Computed values

orthorhombic Na₂ZnBr₄ (Cmmm) (+2% (001) biaxial strain) was studied in DFT-PBEsol, where its energy difference ΔE with respect to the unstrained lattice equals 1.647 meV atom⁻¹ and its average in-plane normal stress (+ tensile, − compressive) equals 0.578 GPa.
Within DFT-PBEsol, monoclinic Co₂Cu₃NiAl₆ (Pm) is found to have a calculated bandgap energy of 0.00 eV.